First-principles data

Within HSE06 ΔSCF on r²SCAN+rVV10 geometries, a surface Hf atom (bonded to 6 O, and to F of the adsorbate; 1.0 Å below the adsorbate-free surface's top heavy atom) beside reacted ClF3 (split into ClF2 (on Hf and O) and F (on Hf)) on hydroxylated monoclinic HfO2(001), with 7.6 bridging OH per nm² (coverage 0.95 per nm²) (remark: its lab check passed, but had no case like this; its calibration, in a metal, may not carry over; other products may be lower; less sure for a transition metal in a compound) is found to have a binding energy E_b of the hafnium 4f7/2 level with respect to the vacuum level of the surface without adsorbates (calibrated to one measured line) of 21.24 eV.